First-principles data

Formula & Space group & Case & Theory & Remark & Result \\
\hline
polar orthorhombic (Pca21) Hf0.5Zr0.5O2 with Zn on 3.12% of the cation sites and compensating vacancies on 1.56% of the O sites & - & (001) film at -2% biaxial strain, one quasi-random Zr16Hf15ZnO63 cell, single domain, axis 1 the long one and 3 along the polarization as counted from fluorite & r²SCAN+rVV10 & not checked against measurements & piezoelectric constant e$_{33}$ -0.77 C/m²; piezoelectric constant e$_{31}$ -0.78 C/m²; piezoelectric constant e$_{32}$ -1.87 C/m²; piezoelectric constant e$_{15}$ -0.04 C/m²; piezoelectric constant e$_{24}$ 0.80 C/m² \\
a-InGaZnO (In:Ga:Zn = 1:3:6) & - & O atom (bonded to 4 Zn; 2.65 Å from the defect) at an O vacancy holding one H (charge +1; as H on metal; the missing O was bonded to 2 Ga and 2 Zn; nearest metals Ga at 1.8 Å, Ga at 2.3 Å, Zn at 2.3 Å, Zn at 2.5 Å and Zn at 3.2 Å) & HSE06 on r²SCAN geometries & such values missed their lab check; a learned potential made the glass & ¹⁷O quadrupolar coupling constant C_Q -2.47 MHz \\
WCl$_4$⁻ formation by electron attachment to gas-phase WFCl$_4$ with loss of a neutral fluorine atom & - & - & r²SCAN-D4//ωB97X-D3(BJ) & not checked against measurements & thermodynamic threshold energy at 0 K 2.53 eV \\
low quartz (SiO$_2$) & - & complex of N on the O site and Mg on the Si site, charge -1, C1 symmetry, atom: the defect's N, with 1 Si and 1 Mg as neighbours & RPBE at r²SCAN's lattice & - & highest single-atom vibrational wavenumber with all other atoms frozen 727 cm^-1 \\
the aqueous cleavage of the Si-Si bond of Si(SiH3)(OH)2-SiH3 (a cluster model of silicon) by HF & - & 3 further explicit waters, etchant at 1 mol/L, associative path & PBE0-D3(BJ)/SMD//B3LYP-D4 & this method missed its lab check; the change with temperature is unreliable & lg(k/s⁻¹) per bond from Eyring theory at 80 °C and c(etchant) = 1 mol/L 0.5 \\
otherwise H-saturated Si(110) & - & reaction C2H2(g) → C2H2* (addition to dangling bonds; one C atom bonds to each site) at two top atoms that surface each other across a trough (bare Si and bare Si), surface cell area 1.25 nm² & RPBE//r²SCAN+rVV10 & not checked against measurements; its electronic state is in doubt & precursor-state adsorption energy before reaction (negative = bound) 0.08 eV \\
CoAl thermal ALD (CpCo(CO)2 → Al(CH$_3$)$_2$Cl → H$_2$) on Al/Co-terminated CoAl(110) & - & doses: 10 Pa for 2 s then 100 Pa for 10 s then 100 Pa for 10 s, with 5 s purges & a mean-field microkinetic model on r²SCAN+rVV10//rev-vdW-DF2 (worse than guessing on published processes) & this model missed its lab check; the model has no sink for the precursor's carbon, so any that stays limits growth; the slab's lower magnetic state isn't used; no growth of CoAl, with solid C favoured; that may be false, as this functional puts deposition too far uphill; not yet steady & net Al growth per cycle at 300 °C 0.00 atoms/nm²; net Co growth per cycle at 300 °C 0.00 atoms/nm² \\
WC & P-6m2 & WC-type structure, in shear on (10-10) along [-12-10], other stresses relaxed & GGA-PBEsol & - & τ$_{true}$ at shear strain γ = 1.4% 3.37 GPa; τ$_{true}$ at shear strain γ = 3.5% 8.51 GPa; τ$_{true}$ at shear strain γ = 7% 16.6 GPa; τ$_{true}$ at shear strain γ = 10.5% 24.4 GPa; τ$_{true}$ at shear strain γ = 14% 31.2 GPa; τ$_{true}$ at shear strain γ = 17.5% 36.4 GPa \\